DFT results

With DFT-PBEsol, we obtain for ruthenium monosilicide (space group Pm-3m, No. 221) (stretched equally in all directions within (110), thickness unconstrained) (remark: not checked against measurements; in r2SCAN an instability sets in before the peak) an ideal biaxial tensile strength σid (first peak in true stress) of 25.4 GPa and an in-plane equibiaxial strain ΔL/L0 at the stress peak of 12 %. With DFT-PBEsol, we obtain for platinum dialuminide (space group Fm-3m, No. 225) (CaF2 prototype, biaxial strain εxx = εyy > 0 with σzz = 0, z normal to (110)) (remark: not checked against measurements; in r2SCAN an instability sets in before the peak) an ideal biaxial tensile strength σid (first peak in true stress) of 4.92 GPa and an in-plane equibiaxial strain ΔL/L0 at the stress peak of 4.5 %. Calculations on gallium antimonide (space group F-43m, No. 216) (stretched equally in all directions within (100), thickness unconstrained) with DFT-r2SCAN (remark: not checked against measurements) yield an ideal biaxial tensile strength σid (first peak in true stress) of 7.25 GPa, an in-plane equibiaxial strain ΔL/L0 at the stress peak of 16 % and a ratio of theoretical strength to biaxial modulus (σth/M) of 0.080.